First-principles data

amorphous In-Ga-Zn-O (In:Ga:Zn = 1:1:2), O atom (neighbours Ga at 1.88 Å (which has 3 O), Ga at 1.88 Å (4 O), In at 2.17 Å (4 O); 5.83 Å from the defect) at an O vacancy (charge +1; the missing O was bonded to 2 Ga and 1 Zn; nearest metals Ga at 1.9 Å, Zn at 2.3 Å, Ga at 2.4 Å, Zn at 3.1 Å and Ga at 3.5 Å) by LAK on r²SCAN geometries (remark: not checked against measurements; a learned potential made the glass; this form is never the stable one in HSE06) → isotropic hyperfine interaction constant of the ¹⁷O nucleus -105 MHz, principal ¹⁷O hyperfine coupling constant of smallest magnitude -96.0 MHz, intermediate-magnitude principal value of the ¹⁷O hyperfine tensor -96.0 MHz, largest-magnitude ¹⁷O A-tensor principal component -124 MHz
diamond (Fd-3m) with As_C defects at a concentration of 5.5×10²¹ cm⁻³ (site fraction 3.12%), periodically repeated neutral dopants, lattice constants fixed at the undoped r2SCAN values by r2SCAN meta-GGA (remark: not checked against measurements) → spin-orbit correction to the Fermi energy measured from the conduction band minimum of the undoped host with rigid bands at the same electron density 0.000 eV
Al1 Rh1 [Pm-3m], Ti diffusion via vacancies, substitutional on the Rh site, paired with V_Rh by r2SCAN meta-GGA (remark: not checked against measurements) → solute–vacancy binding energy (positive = attractive) 0.14 eV
CH$_3$NC(CH$_2$)N on η2-CuAl(001), Al/Cu termination, axes chosen so that b < c < a by r²SCAN+rVV10//rev-vdW-DF2 (remark: the same calculation in rev-vdW-DF2 missed its lab check) → formation energy w.r.t. CH$_4$(g) + NH$_3$(g) + H$_2$(g) 2.52 eV
α-cristobalite SiO$_2$(101) surface with 4.9 single silanol groups per nm², band of the Si-O stretch of OH bonded to Si (mixed with the bend of OH bonded to Si; motion of the slab's own bonds; the higher in wavenumber of 2 such; one mode per cell) at the reacting site before the step O-SiMe3* + SiH2Cl2 → O-SiH2Cl* + SiMe3Cl (earlier: SiMe3(NMe2) binds at O-H and loses NMe2 as HNMe2), cell area 1.6 nm² by DFT (PBEsol) → avg. bond length (stretching bonds) 1.643 Å
cubic In$_2$O$_3$, missing In atom complexed with a substitutional Ga impurity at the In site, lowest-energy structure taken separately for each charge by HSE06 hybrid DFT (remark: not checked against measurements) → Ω$_{rel}$ for q = -1 with E$_F$ at the valence-band maximum -7.7 Å^3, relaxation volume for q = -1, E$_F$ at the CBM -13.6 Å^3, biaxial strain coefficient of the defect formation energy ((001) plane, tensile positive), lowest value over all orientations, charge state -1, Fermi energy at the valence-band edge 32 meV/%, largest (most positive) strain derivative of the formation energy among defect orientations, (001) biaxial tension, charge state -1, Fermi level at the valence band maximum 172 meV/%, dE_f/dε for uniaxial stress ∥ [110] (ε > 0 in tension, q = -1, E$_F$ = E$_{VBM}$, min. over orientations) 1 meV/%, max. dE_f/dε over orientations (uniaxial stress ∥ [110], tensile ε > 0, q = -1, E$_F$ = E$_{VBM}$) 108 meV/%
β-ZrF4(-111), ligand transfer F* + In(CH3)3 → CH3* + InF(CH3)2, which hands CH3 to a top Zr atom (originally bonded to 6 F), 1.80 nm² cell by ωB97M-V//r²SCAN+rVV10 (remark: r2SCAN+rVV10 missed its lab check on barriers; a higher saddle may lie on the way; a lower path may exist; the barrier may be largely the molecule's release from another site; the saddle may be that of another motion) → E$_{TS}$ relative to the separated reactants -0.27 eV, backward barrier from the adsorbed product state 0.68 eV, highest overall barrier between any state and a later state, with the desorption step counted 2.15 eV
interstitial H near the interface of pseudomorphic Si on Si0.75Ge0.25(001), 6.8 Å on the Si side of interface 1, coordinated by 2 Si at charge +1 and by 1 Si at charge -1 by TASK (remark: one site in one model; a metastable level in HSE06; its depth differs with its charge; the same calculation in HSE06 missed its lab check) → defect transition level (+1/0) above E$_V$ of Si$_{0.75}$Ge$_{0.25}$ 0.52 eV